Simulation summary

Ir7Rh3(010) surface (C2/m), 3.8 Å slab | HSE06 (remark: doubtful: it includes the strain energy of another functional's geometry) | surface energy per unit area 3.12 J m⁻²
La6BiSe5 (C2/m), Te(Se) center (site 1 of 3), on 1 of 15 sublattice sites | HSE06 | DOS near EF (about ±0.4 eV) 0.458 states/eV per atom
Ag4SnSe5(001) surface (I4/m), 8.2 Å slab | GGA-PBEsol | surface energy per unit area 0.42 J m⁻²
CaNi4Sb2 (I4/mcm) | SevenNet-l3i5 (machine-learned potential) | G_Hill 29.88 GPa | Young's modulus (Voigt–Reuss–Hill average) 81.97 GPa | C11 138.7 GPa | C12 79.96 GPa | C13 81.16 GPa | C33 215.3 GPa
In6AlP5Sb2 (P1) | MS0 | theoretical widest DOS gap near the Fermi level EF 0.457 eV | theoretical energy separation between the highest filled and lowest empty states 0.457 eV
germanium (P4_32_12) | GFN1-xTB (tight binding) | incompressibility 59 GPa; vs experiment: bulk modulus = 76 GPa (Ge-III, st12, pressure derivative fixed at 5, compression)
TaRh3(0001) surface (P6_3/mmc), 11.0 Å slab | r2SCAN+SOC | surface energy per unit area 2.55 J m⁻²
K3F2Br (Immm) | r²SCAN | theoretical bandgap 5.31 eV
TiNbVSn (F-43m), Nb(V)^{0} center, calculated in a cell of 32 atoms | BEEF-vdW (remark: doubtful: the moment doesn't fit the electron count, so bands are partly filled on this k-mesh) | cell spin magnetic moment 0.642 Bohr magnetons | max. atomic spin moment ms 1.094 Bohr magnetons
BeTlCl3(001) surface (C2/m), 10.5 Å slab | r²SCAN | electron affinity χ 2.59 eV
Ti2As (P31m) | GGA-PBEsol | DOS near EF (about ±0.4 eV) 0.963 states/eV per atom
AgCu5(010) surface (Cmmm), 21.9 Å slab | HSE06 (remark: doubtful: it includes the strain energy of another functional's geometry) | surface energy per unit area 1.40 J m⁻²
hexagonal BaTiO3 (P63/mmc), Sc substituting for Ti (site 1 of 2), 1 in 6 | r²SCAN (remark: doubtful: the cell's symmetry or starting geometry may have kept it from a lower structure) | average distance from the impurity site to the 6 nearest atoms 2.098 Å
Ta2Nb2W7Mo (P3m1), v(Nb)^{0} center (14-fold site), calculated in a cell of 36 atoms | r²SCAN | avg. 1NN radial relaxation around the defect (+ outward, − inward) -0.040 Å | maximum atomic displacement in the host lattice 0.088 Å
Ca2RhIn3 (P6_3/mmc), v(Rh)^{0} center, calculated in a cell of 36 atoms | LDA | DOS near EF (about ±0.4 eV) 0.534 states/eV per atom
Mg2ScSn (P4/mmm), neutral Sc vacancy, 32-atom cell | GGA-PBEsol | DOS near EF (about ±0.4 eV) 0.393 states/eV per atom
CdHg3S2Te2 (R3m), v(Cd)^{0} center, calculated in a cell of 32 atoms | GGA-PBEsol | theoretical energy separation between the highest filled and lowest empty states 0.000 eV
LaIrRhSnP (P4/nmm), (100) surface, 8.2 Å film | PET-OMat-S (machine-learned potential) | surface energy per unit area 0.81 J m⁻²
HfTi2C2N (I4mm) | HSE06 (remark: doubtful: it includes the strain energy of another functional's geometry) | formation enthalpy -1.26 eV per atom
Hf3RhPd2Al3 (P-62m) | mBEEF | DOS near EF (about ±0.2 eV) 0.553 states/eV per atom
LaCrS3 (Pnma), (010) surface, 3.8 Å film | PET-OMat-S (machine-learned potential) | surface energy per unit area 0.44 J m⁻²
WRh2Co, (100)-oriented film, approximately 8 Å in thickness, {0001}-oriented in the parent hexagonal frame, copper in place of the outermost cobalt | GAM (remark: doubtful: a missing or small moment may come from starting with too little spin, or none) | DOS near EF (about ±0.2 eV) 0.808 states/eV per atom
RhIn6 (P4/mmm) | GGA-PBEsol | incompressibility 60 GPa
Ta4Mo (I4/m) | BLYP (remark: doubtful: it includes the strain energy of another functional's geometry) | formation enthalpy -0.06 eV per atom